At the r2SCAN+rVV10 level, SF4 adsorbed on bare Cu(111) (coverage 1.14 per nm², intact) shows a length of the shortest adsorbate-to-surface S-Cu bond of 2.29 Å and a largest change in S-F bond length on adsorption of 0.031 Å.